Simulation summary

Within r2SCAN on r2SCAN+rVV10 geometries, Ce substituting for Hf at a (011)-oriented head-to-tail 90° domain wall in ferroelectric orthorhombic HfO2 (Pca21) (defect on the (0, 0, 0) site of the non-polar parent cell, charge state 0, twinned by (a,c,b) so that b and c interchange, 74 Å² of domain-wall area per defect) (remark: not checked against measurements) is found to have an absolute energy difference between the two domains of 0.000 eV. The reaction EtOH → OEt* + H* (by O-H scission; EtOH = ethanol) on amorphous Ta2O5 with 4.7 OH/nm² (1.27 nm² surface unit cell) was studied in rev-vdW-DF2//r2SCAN+rVV10 (remark: not checked against measurements; one patch of a glass that a learned potential made; the slab has a lower form), where its reaction energy from the separated reactants to the adsorbed products equals -0.93 eV. Within DFT (LDA), antipolar orthorhombic (Pbca) Hf0.5Zr0.5O2 (clamped to the polar phase's (001) plane at +3% biaxial strain, in its own lowest orientation, one quasi-random Hf16Zr16O64 cell) (remark: not checked against measurements) is found to have a short lattice constant of the pseudocubic cell of 4.841 Å, a pseudocubic lattice parameter bpc, with apc ≤ bpc ≤ cpc of 5.147 Å and a longest edge of the pseudocubic cell of 5.354 Å. the gas-phase dissociative ionization e⁻ + AsCl2(NHMe) → AsCl2⁺ + NHMe + 2 e⁻ was studied in PBE0-D3(BJ)//ωB97X-D3(BJ) (remark: not checked against measurements), where its reaction threshold energy from thermochemistry at 0 K equals 11.35 eV.